Simulation summary

formula, system, method, remark, "infrared intensity (per cell, field normal to the surface) [km/mol]"
α-cristobalite SiO2(101) with 4.9 single silanols per nm², "band of the Si-O stretch of OH bonded to Si (mixed with the bend of OH bonded to Si; motion of the slab's own bonds; the lower in wavenumber of 2 such; 3 modes per cell) at the reacting site after the step O-MoOCl3* + H → O-MoOCl2* + HCl (earlier: MoOCl4 binds at O-H and loses Cl as HCl), 1.6 nm² cell", rev-vdW-DF2, not checked against measurements; the product may have lower forms, 14